## Ga2O3 in the amorphous state, Ga atom (neighbours O at 1.84, 1.85, 1.85 and 1.91 Å; nearest metal Ga at 2.91 Å; 6.9 Å from the defect) at an O vacancy holding one H (charge 0; as H on metal; the missing O was bonded to 3 Ga; nearest metals Ga at 1.8 Å, Ga at 1.8 Å, Ga at 1.9 Å, Ga at 3.1 Å and Ga at 3.7 Å)
r²SCAN results
remark: not checked against measurements; a learned potential made the glass; this method's Ga and In couplings were 30 to 70% too small in two measured radicals; the isotropic part lacks core polarization; this form is never the stable one in HSE06
isotropic ⁶⁹Ga hyperfine coupling: 59.9 MHz
principal ⁶⁹Ga hyperfine value (smallest in size): 57.0 MHz
principal ⁶⁹Ga hyperfine value (middle in size): 57.2 MHz
principal ⁶⁹Ga hyperfine value (largest in size): 65.6 MHz

## melt-quenched amorphous InGaZnO4 (quench rate 270 K/ps), Ga atom (neighbours O at 1.80, 1.84 and 1.85 Å; nearest metal Zn at 2.88 Å; 1.98 Å from the defect) with the most spin in its sphere at an O vacancy (charge +1; the missing O was bonded to 2 Ga and 1 Zn; nearest metals Ga at 1.8 Å, Ga at 2.0 Å, Zn at 2.5 Å, Zn at 3.1 Å and In at 3.3 Å)
HSE06 on r2SCAN geometries results
remark: not checked against measurements; a learned potential made the glass; this method's Ga and In couplings were 30 to 70% too small in two measured radicals; the isotropic part lacks core polarization; this form is never the stable one in HSE06
isotropic ⁶⁹Ga hyperfine coupling: 884 MHz
principal ⁶⁹Ga hyperfine value (smallest in size): 837 MHz
principal ⁶⁹Ga hyperfine value (middle in size): 839 MHz
principal ⁶⁹Ga hyperfine value (largest in size): 975 MHz

## amorphous ternary oxide containing gallium and zinc in a mole ratio of 5 to 1, Ga atom (neighbours O at 1.85, 1.91 and 1.92 Å; nearest metal Zn at 2.86 Å; 1.63 Å from the defect) with the most spin in its sphere at an O vacancy (charge +1; the missing O was bonded to 3 Ga; nearest metals Ga at 1.6 Å, Ga at 2.7 Å, Ga at 2.8 Å, Ga at 3.1 Å and Ga at 3.4 Å)
LAK on r2SCAN geometries results
remark: not checked against measurements; a learned potential made the glass; the isotropic part lacks core polarization; this form is never the stable one in HSE06
isotropic ⁶⁹Ga hyperfine coupling: 4076 MHz
principal ⁶⁹Ga hyperfine value (smallest in size): 3989 MHz
principal ⁶⁹Ga hyperfine value (middle in size): 3990 MHz
principal ⁶⁹Ga hyperfine value (largest in size): 4249 MHz

## amorphous Ga-Zn oxide (Ga:Zn = 1:1), Ga atom (neighbours O at 1.78, 1.84 and 1.88 Å; nearest metal Ga at 2.61 Å; 2.3 Å from the defect) at an O vacancy holding one H (charge 0; as H on metal; the missing O was bonded to 3 Ga; nearest metals Ga at 1.8 Å, Ga at 1.9 Å, Ga at 2.3 Å, Zn at 3.1 Å and Zn at 3.2 Å)
LAK on r2SCAN geometries results
remark: not checked against measurements; a learned potential made the glass; the isotropic part lacks core polarization; this form is never the stable one in HSE06
isotropic ⁶⁹Ga hyperfine coupling: 636 MHz
principal ⁶⁹Ga hyperfine value (smallest in size): 578 MHz
principal ⁶⁹Ga hyperfine value (middle in size): 584 MHz
principal ⁶⁹Ga hyperfine value (largest in size): 746 MHz